First-principles data

| formula | space group | theory | remark | top zone-centre optical mode [cm-1] |
|---|---|---|---|---|
| Sc2PtPd | P4/mmm | HSE06 | without LO-TO splitting | 307 |
| CaMgGe | P63mc, #186 | PET-OMAD-S (machine-learned potential) | without LO-TO splitting | 282 |